First-principles data

crystal, symmetry, method, result
CaThBr6, C2/m, rVV10, harmonic mean of the directional hole effective masses 1.768 mₑ; GH 9.23 GPa; modulus of elasticity (Hill average) 23.83 GPa; frequency of the highest optical mode at Γ in the computed cell 217.7 cm⁻¹; Poisson's ratio νH in the Hill approximation 0.291
tetragonal Mg2Y3Sc, P4/mmm, PET-OMAD-S (machine-learned potential), volume 26.9 Å3/atom